YbCeSe3 (Cmcm), (100) surface, 4.0 Å film
functional: HSE
electron affinity (EA): 4.81 eV

La6SiP2Se3 (C2/m), neutral H interstitial, 36-atom cell
functional: DFT-LDA
density of states within about 0.4 eV of the Fermi energy: 0.326 states/eV per atom

Bi5SbS3Te6 (Cm, monoclinic), freestanding sheet, thickness 1 layer
functional: DFT-LDA
remark: doubtful
valence band maximum below the vacuum level: 5.29 eV

Co2Pt2Ni3 (C2/m)
functional: r²SCAN
bulk modulus: 222 GPa